Computed values

When Ni (Fm-3m) is calculated with PBEsol, the B0 is 228 GPa. Experimentally, it has a bulk modulus of 186 GPa (fcc). When yttrium scandium nitride (YScN2) (P4/mmm) is calculated with LDA, the B0 is 199 GPa. When ordered Sc0.25In0.375Al0.375N (Cmm2) is calculated with PET-OMAD-S (machine-learned potential), the B0 is 156 GPa. When ordered Sn0.125Si0.875 (P-4m2) (fixed GeSi7 cell) is calculated with GFN1-xTB (tight binding), the B0 is 100 GPa. We ran r²SCAN+D3(BJ)+SOC on rock salt AgBr (initial symmetry P21/m) and found that its B0 is 49 GPa. Measurements on it find a bulk modulus of 40.6 GPa. We ran PBEsol on antifluorite Ca2Ge and found that its B0 is 37 GPa. We ran PBEsol on sodium silver iodide (NaAg3I4) (P-43m) and found that its B0 is 26 GPa. We ran LDA on Fe (Fm-3m) and found that its B0 is 345 GPa. In the lab, Fe (Im-3m) shows a bulk modulus of 160 GPa (approximate value).